Calculated properties

MACE-MPA-0 (machine-learned potential) run on tetragonal Ca1 Ir1 Rh1 Sn2 (space group P4/nmm) (remark: without LO-TO splitting) finished: highest phonon wavenumber at q = 0 (without LO–TO splitting) = 198 cm^-1
PBEsol run on hexagonal C1 N2 Nb3 (space group P-62m) (remark: without LO-TO splitting) finished: highest phonon wavenumber at q = 0 (without LO–TO splitting) = 627 cm^-1
PBEsol run on monoclinic Ni1 Pt3 W1 (space group C2/c) (remark: without LO-TO splitting) finished: highest phonon wavenumber at q = 0 (without LO–TO splitting) = 213 cm^-1
PET-OMAD-S (machine-learned potential) run on tetragonal Ag1 Mg3 Sr4 (space group P4/mmm) (remark: without LO-TO splitting) finished: highest phonon wavenumber at q = 0 (without LO–TO splitting) = 174 cm^-1
PBEsol run on monoclinic Sb1 Sc6 Se5 (space group C2/m) (remark: without LO-TO splitting) finished: highest phonon wavenumber at q = 0 (without LO–TO splitting) = 271 cm^-1
PET-OMat-S (machine-learned potential) run on orthorhombic Ca1 Pd2 Sb1 (space group Pnma) (remark: without LO-TO splitting) finished: highest phonon wavenumber at q = 0 (without LO–TO splitting) = 215 cm^-1
PET-OMat-S (machine-learned potential) run on tetragonal ordered NbW0.5Mo0.5 (space group P4/mmm) (remark: without LO-TO splitting) finished: highest phonon wavenumber at q = 0 (without LO–TO splitting) = 253 cm^-1
PBEsol run on Ti2TaCo3 (space group Imma) (remark: without LO-TO splitting) finished: highest phonon wavenumber at q = 0 (without LO–TO splitting) = 316 cm^-1
PET-MAD-S 1.6 (machine-learned potential) run on trigonal Cl6 Li1 Pb1 Rb1 (space group P312) (remark: without LO-TO splitting) finished: highest phonon wavenumber at q = 0 (without LO–TO splitting) = 287 cm^-1
PBEsol run on tetragonal Ga1 Nb1 Zr1 (space group I4/mmm) (remark: without LO-TO splitting) finished: highest phonon wavenumber at q = 0 (without LO–TO splitting) = 261 cm^-1
PBEsol run on tetragonal Cu1 Nb5 Pt4 (space group P4/mmm) (remark: without LO-TO splitting) finished: highest phonon wavenumber at q = 0 (without LO–TO splitting) = 245 cm^-1
PBEsol run on tetragonal ordered Ta0.2Nb0.8Mo (space group P4/mmm) (remark: without LO-TO splitting) finished: highest phonon wavenumber at q = 0 (without LO–TO splitting) = 260 cm^-1
PET-OMat-S (machine-learned potential) run on orthorhombic Co5 Ge1 Mn6 (space group Cmmm) (remark: without LO-TO splitting) finished: highest phonon wavenumber at q = 0 (without LO–TO splitting) = 290 cm^-1
PET-OMAD-S (machine-learned potential) run on Hf2AsP (space group R3m) (remark: without LO-TO splitting) finished: highest phonon wavenumber at q = 0 (without LO–TO splitting) = 377 cm^-1
PET-OMat-S (machine-learned potential) run on tetragonal Al5 Co1 Ir4 (space group P4/mmm) (remark: without LO-TO splitting) finished: highest phonon wavenumber at q = 0 (without LO–TO splitting) = 430 cm^-1
PET-OMat-S (machine-learned potential) run on tetragonal Bi3 C2 Sc6 (space group I4/mmm) (remark: without LO-TO splitting) finished: highest phonon wavenumber at q = 0 (without LO–TO splitting) = 535 cm^-1
PBEsol run on tetragonal Pt2 Ru1 Sc3 (space group P4/mmm) (remark: without LO-TO splitting) finished: highest phonon wavenumber at q = 0 (without LO–TO splitting) = 323 cm^-1
PBEsol run on HfAuAl (space group P63/mmc) (remark: without LO-TO splitting) finished: highest phonon wavenumber at q = 0 (without LO–TO splitting) = 326 cm^-1
EAM (force field) run on tetragonal Al1 Ni7 (space group I4/mmm) (remark: without LO-TO splitting) finished: highest phonon wavenumber at q = 0 (without LO–TO splitting) = 362 cm^-1
PBEsol run on orthorhombic Au5 Ca6 Pd1 (space group Cmmm) (remark: without LO-TO splitting) finished: highest phonon wavenumber at q = 0 (without LO–TO splitting) = 215 cm^-1
PBEsol run on Rb2Co2NiS4 (space group Fmmm) (remark: without LO-TO splitting) finished: highest phonon wavenumber at q = 0 (without LO–TO splitting) = 392 cm^-1
MEAM (force field) run on monoclinic Cu7 Pt5 (space group C2/m) (remark: without LO-TO splitting) finished: highest phonon wavenumber at q = 0 (without LO–TO splitting) = 200 cm^-1
PBEsol run on tetragonal Bi2 Hf1 Mg1 Ni2 (space group I-42d) (remark: without LO-TO splitting) finished: highest phonon wavenumber at q = 0 (without LO–TO splitting) = 236 cm^-1
rVV10 run on triclinic F2 Nb1 S2 (space group P-1) (remark: without LO-TO splitting) finished: highest phonon wavenumber at q = 0 (without LO–TO splitting) = 556 cm^-1